Simulation summary

Compound	Symmetry	Case	Method	Result
CuH3O7STb	No. 62	-	r²SCAN and HSE06	static dielectric constant κ 8
Ba<sub>4</sub>Mn<sub>3</sub>O<sub>7</sub>(BO<sub>3</sub>)	Amm2, #38	T = 300 K	r²SCAN+U	a-axis lattice thermal conductivity 2.5 W m⁻¹ K⁻¹; κ<sub>ph</sub> ∥ b 1.1 W m⁻¹ K⁻¹; lattice part of the thermal conductivity along c 1.4 W m⁻¹ K⁻¹